Calculated properties

Compound  Symmetry  Functional  Remark  Alloy formation enthalpy from the P2/m parent compounds YSc2InN4 and AlSc2InN4 [meV/atom]
YAlSc4In2N8  C2/m  TPSS  doubtful: it includes the strain energy of another functional's geometry  29.03